Within DD-r²SCAN, Mg on Si's site next to Si on C's site in 4H-SiC (P63mc) (on the quasi-cubic site of C and the quasi-cubic site of Si, net spin 1 μB at charge +3 and 2 μB at charge +2) (remark: it has rearranged away from the named sites; one charge is never the lowest (negative U); one vibration describes it poorly; from an extrapolated curve; such barriers missed their lab check, and real ones can be far lower) is found to have a classical capture barrier from the configuration-coordinate curves (hole capture at charge +2) of 0.96 eV.

A Si_Hf center in ordered Hf₀.₅Zr₀.₅O₂ (Pc) (overall spin moment 1 μB when the defect charge is -1, 0 μB when it is -2) was studied in r2SCAN (remark: a lower electronic state was found; such barriers missed their lab check, and real ones can be far lower), where its classical capture barrier from the configuration-coordinate curves (electron capture at charge -1) equals 0.15 eV and its Marcus capture barrier (electron capture at charge -1) equals 0.16 eV.